First-principles data

ordered Mg0.75Cd0.25Te in P-43m, bismuth-for-cadmium substitution (Bi_Cd), chemically ordered alloy; HSE06 hybrid DFT; distance from the Bi atom to its nearest neighbour, Te (charge +1) 3.00 Å; displacement of the Bi atom from the lattice site (charge +1) 0.01 Å; distance from the Bi atom to its nearest neighbour, Te (charge 0) 2.98 Å; displacement of the Bi atom from the lattice site (charge 0) 0.79 Å; distance from the Bi atom to its nearest neighbour, Te (charge -1) 3.04 Å; displacement of the Bi atom from the lattice site (charge -1) 1.07 Å